Simulation summary

CdInNa2O4 in P2/m, No. 10 by r²SCAN => E_form -1.50 eV atom⁻¹
C6H8KNO4 in C2/c, No. 15 by r2SCAN+rVV10 => E_form -0.41 eV atom⁻¹
F6PuRb3 in P21/c, No. 14 by r2SCAN+U => E_form -3.42 eV atom⁻¹
Co2InNNi in P4/mmm, No. 123 by r²SCAN => E_form -0.02 eV atom⁻¹
Ag3CuMg4 in P4/mmm, No. 123 by r²SCAN => E_form -0.17 eV atom⁻¹
CaSe3Ti in P63/mmc, No. 194 by r2SCAN+rVV10 => E_form -1.43 eV atom⁻¹
Br10Ca3Rb4 in I4/mmm, No. 139 by r2SCAN+rVV10 => E_form -2.16 eV atom⁻¹
Cs3O12Pa4 in Im-3m, No. 229 by r²SCAN => E_form -3.23 eV atom⁻¹
Au2BaGa2 in P4/nmm, No. 129 by r²SCAN => E_form -0.63 eV atom⁻¹
Br6MgRbTl in P312, No. 149 by r2SCAN+rVV10 => E_form -1.26 eV atom⁻¹
B2 BeRh by r²SCAN => E_form -0.63 eV atom⁻¹
Cl6CrSc in C2, No. 5 by r2SCAN+U+rVV10 => E_form -1.92 eV atom⁻¹